formula; space group; functional; remark; result
RbTlSiSe2S; C2/m; r2SCAN+rVV10; -; "average net Bader charge per Rb atom 0.82 e; average net Bader charge per Tl atom 0.55 e; average net Bader charge per Si atom 2.44 e; average net Bader charge per Se atom -1.20 e; average net Bader charge per S atom -1.42 e"
MgInAlO4; P4122; r2SCAN; -; CBM effective mass 0.33 m₀
Fe2Ni3Ir2; C2/m; r2SCAN; -; "average Bader volume per Fe atom 9.8 Å3; average Bader volume per Ni atom 11.0 Å3; average Bader volume per Ir atom 16.3 Å3"
V6Ni7; R-3m; r2SCAN; -; ΔHf -0.17 eV atom⁻¹
Na5FeCl8; Cmmm; r2SCAN+U+rVV10; -; "average net Bader charge per Na atom 0.88 e; average net Bader charge per Fe atom 1.70 e; average net Bader charge per Cl atom -0.76 e"
BaMnSb2; I4/mmm; r2SCAN+rVV10; -; "average Bader volume per Ba atom 28.4 Å3; average Bader volume per Mn atom 16.2 Å3; average Bader volume per Sb atom 38.4 Å3"
Sr4Al6MoO16; I-4m2; r2SCAN; -; "average net Bader charge per Sr atom 1.68 e; average net Bader charge per Al atom 2.57 e; average net Bader charge per Mo atom 2.66 e; average net Bader charge per O atom -1.55 e"
orthorhombic LiO2; -; HSE06; -; calculated band-gap energy 2.25 eV
CaCuScSeS2; Cmcm; r2SCAN; elastically unstable; "stiffness matrix element C44 -14.4 GPa; stiffness matrix element C55 36.6 GPa; stiffness matrix element C66 43.4 GPa"
Sr2CoMnO6; I4/mmm; r2SCAN+U; -; "real relative permittivity (n² − k²) at 633 nm 5.7; imaginary dielectric function ε2(633 nm) 5.8"
BaHoCo4O7; Cmc21; r2SCAN+U; -; "average Bader volume per Ba atom 24.7 Å3; average Bader volume per Ho atom 13.0 Å3; average Bader volume per Co atom 10.6 Å3; average Bader volume per O atom 13.9 Å3"
Y4Co3Ga16; P4/mmm; r2SCAN; -; "4d-projected local density of states at the Fermi level per eV per yttrium atom 0.18; 3d-projected local density of states at the Fermi level per eV per cobalt atom 0.31; 4s-projected local density of states at the Fermi level per eV per gallium atom 0.019; 4p-projected local density of states at the Fermi level per eV per gallium atom 0.11"
Ba7Pd(BO3)6; R-3; r2SCAN shifted to the HSE06 gap; -; "ordinary index no at 589 nm (E ⊥ c) 2.02; index of refraction for c-polarized light (589 nm) 2.07"
Sc4CSb2; I4/mmm; r2SCAN; -; "imaginary part of the interband dielectric function at 3 eV 12; imaginary part of the interband dielectric function at 5 eV 9.2"
BiNiIn2S6; P21/m; r2SCAN+rVV10; -; "mdh* 2.9 m₀; NV (300 K) 1.2e+20 cm^-3; splitting between the top valence band and the next same-spin band 0.08 eV"
La3Ir2Zn9; Immm; r2SCAN; -; ΔHf -0.42 eV atom⁻¹